crystal	space group	theory	V/N [Å³/atom]
Li2CuS2	I-4, #82	PET-OMAD-S (machine-learned potential)	16.1